First-principles data

Cs5AgO2Te in No. 123 | DFT-PBEsol (remark: doubtful) | hole mass (harmonic mean over directions): 1.602 m_e
La4Y2O9 in P-3m1 | DFT (r2SCAN) | hole mass (harmonic mean over directions): 2.157 m_e